ordered Cd0.8Hg0.2Te (Imm2) by LDA -> formation energy per atom -0.20 eV per atom
DyNiSb (F-43m) by MACE-MPA-0 (machine-learned potential) -> formation energy per atom -0.91 eV per atom
ordered Hg0.25Cd0.75S0.75Se0.25 (P3m1) by optB88-vdW -> formation energy per atom -0.59 eV per atom
KO6Sn2Y (Amm2) by PBEsol -> formation energy per atom -2.17 eV per atom
As2BiGa3 (I-4m2) by PET-OMAD-S (machine-learned potential) -> formation energy per atom -0.15 eV per atom
ordered Hg0.5Zn0.5Te (R-3m) by PET-OMat-S (machine-learned potential) -> formation energy per atom -0.09 eV per atom
Ag2AlInTe4 (I-4) by AM05 (remark: doubtful: it includes the strain energy of another functional's geometry) -> formation energy per atom -0.21 eV per atom
Ta3VW2N6 (Pmm2) by PBEsol -> formation energy per atom -1.03 eV per atom